First-principles data

[transition-state theory on optB88-vdW//r2SCAN+rVV10] hydroxylated monoclinic ZrO₂(1̄11) with 4.5 bridging OH nm⁻², MoCl5 adsorbed on a full inhibitor layer of butanethiol (bound by BuSH + OH* → C4H9S* + H2O; 3.0 per nm²), less one molecule per cell,, supercell area 1.33 nm², p_gas = 10 Pa (remark: not checked against measurements; with estimated vibrations): base-10 logarithm of the equilibrium fractional coverage of the intact adsorbate at 400 °C, without reactions = 0.0
[HSE06-D3(BJ)//r2SCAN+rVV10] CoCl₂(101̄4) facet, reaction Co* + 2 Cl* + 2 HCOOH(g) → Co vacancy + Co(HCOO)2(g) + 2 HCl(g) at a top Co atom (originally bonded to 5 Cl), cell area 1.49 nm² (remark: r2SCAN+rVV10 missed its lab check on which materials etch): energy change of the overall reaction per etched atom = 3.44 eV
[RPBE ΔSCF on r2SCAN+rVV10 geometries] clean (110) surface of RuAl, C atom (bonded to H and 2 C, and to Ru of the surface) of intact adsorbed acetylacetone (enol), adsorbed at an areal density of 1.00/nm² (remark: not checked against measurements): core-level C 1s binding-energy shift (relative to C bonded to H and 2 C in gaseous Hacac, after adding the adsorbate-free surface's work function) = -1.17 eV
[DFT-HSE06] cubic C in Fd3̄m, B–Si complex (BC–SiC), most stable geometry for each charge state (remark: the pair may not be bound): defect relaxation volume in charge state -1 at EF = E_VBM = 10.6 Å3, ΔV_rel (q = -1, EF = EC) = 9.8 Å3, dE_f/dε_∥ ((001) biaxial strain, tension positive, charge state -1, EF = E_VBM) = -549 meV/%, lowest slope of formation energy vs. tensile strain among defect orientations, uniaxial stress along [110], charge -1, Fermi level at the valence band maximum = -274 meV/%, upper limit over orientations of the formation energy vs. tensile strain slope, uniaxial stress along [110], charge -1, Fermi energy at the valence band edge = -270 meV/%
[r2SCAN+rVV10] initially bare α-quartz SiO2(0001), closed by siloxane bridges, after adsorbing 2.8 HF per nm², 1.44 nm² cell (remark: a rebuilt layer, which a real surface needn't reach): average Bader charge, before surface modification, on surface O atoms that receive 1 added H = -1.68 e, q_O from Bader analysis, averaged over surface O with 1 bonded added H, after modification = -1.49 e, avg. O-Si back bond length, surface before modification, intact bonds, surface O with 1 added H = 1.623 angstrom, average backbond length to Si after the modification for surface O bound to 1 of the added H (intact backbonds only) = 1.603 angstrom
[DFT-PBEsol] polar orthorhombic (Pca21) HfO2 with Ba on 3.12% of the cation sites and compensating vacancies on 1.56% of the O sites, (111) film at -2% biaxial strain, one quasi-random Hf31BaO63 cell, uniform polarization reversal with the polar and spacer layers swapping roles (remark: not checked against measurements): transition-state energy for polarization switching, relative to the initial polar state = 63.2 meV per formula unit, ΔE between final and initial polarization states, E_final − E_initial, with dopants kept on their original sites = 40.9 meV per formula unit, Ps = ΔP/2 along the c axis = 52.3 μC/cm²
[PBEsol ΔSCF on r2SCAN+rVV10 geometries] anatase TiO₂(001) hydroxylated to 4.7 terminal OH groups/nm², surface O atom (bonded to H and Ti, and to Ti of the adsorbate; donating an H bond to O; level with the adsorbate-free surface's top heavy atom) beside the adsorbed product of the step O-Ti(OiPr)3* + O3 → O-Ti(OiPr)2(OCMe2-OOOH)* (earlier: Ti(OiPr)4 binds at O-H and loses OiPr as iPrOH), adsorbed at an areal density of 0.78/nm² (remark: its lab check passed, but had no case like this; the real surface's full reconstruction is left out; the product may have lower forms): O 1s BE (vs. E_vac of the adsorbate-free surface, one-point calibration to experiment) = 536.79 eV, oxygen 1s core-electron binding energy shift (ΔCEBE) from the same level in the substrate = 1.10 eV
[DD-PBE0 on HSE06 geometries] beta-Ga₂O₃ in C2/m, Si–vacancy complex (SiGa–VGa), charge -1, spin 1/2, on the Ga site with 4 O at a mean 1.84 Å and the Ga site with 4 O at a mean 1.84 Å, about Cs symmetry, nucleus: O with 4 Ga at 1.87 to 2.12 Å, 2.56 Å from the atom with the most spin, mean of 2 alike (remark: this charge is never the stable one): ¹⁷O hyperfine coupling (Axx + Ayy + Azz)/3 = -7.38 MHz, anisotropic ¹⁷O hyperfine coupling constant b (A∥ = a + 2b) = -7.28 MHz, ¹⁷O quadrupole coupling constant = -2.29 MHz, atomic spin population (Voronoi partitioning) = 0.038 electrons